DFT results

Calculations on HgI₃K in Pna2₁, No. 33 with HSE yield a calculated least direct gap of 2.88 eV. With HSE, we obtain for Cd₂InS₂Sb in Imm2, No. 44 a calculated least direct gap of 0.87 eV, a calculated band gap with spin-orbit coupling of 0.83 eV, a density of 5.08 g/cm³ and an energy above competing phases of 62 meV/atom. With HSE, we obtain for 2H-LiSe₂Ta a calculated least direct gap of 1.93 eV, a density of 8.03 g/cm³ and an energy above competing phases of 47 meV/atom. Calculations on BiCaO₆Sb in P312, No. 149 with HSE yield a calculated least direct gap of 3.50 eV and a calculated band gap with spin-orbit coupling of 3.26 eV. Calculations on ordered W₀.₂₅Mo₀.₇₅S₂ in Pmmn, No. 59 with HSE06+D3 yield a calculated least direct gap of 1.55 eV, a density of 6.04 g/cm³ and an energy above competing phases of 0 meV/atom. With HSE, we obtain for CaTaSbO6 in P2/c a calculated least direct gap of 5.47 eV and a density of 6.03 g/cm³. Calculations on AgAl₂SbTe₂ in I-4m2, No. 119 with HSE yield a calculated least direct gap of 1.39 eV. Calculations on CdRb₂Se₄Zn₂ in Ibam, No. 72 with HSE yield a calculated least direct gap of 2.77 eV. Calculations on Hf₃Se₅Te in P31m, No. 157 with HSE yield a calculated least direct gap of 1.82 eV. Calculations on AgBiSeTe in R3m, No. 160 with HSE06+D3 yield a calculated least direct gap of 1.48 eV and a density of 8.53 g/cm³. Calculations on ordered Mg₀.₅Zn₂.₅As₂ in Fddd, No. 70 (without spin polarization) with r2SCAN+rVV10 yield a calculated least direct gap of 0.75 eV. When GaLiO2 (Pna21) is measured, the band gap is 5.2 eV. When GaLiO2 (orthorhombic, class 2mm, Pna21) is measured, the density is 4.19 g/cm³. Calculations on GaLiO₂ in Cm, No. 8 with HSE yield a calculated least direct gap of 3.48 eV and a density of 4.21 g/cm³.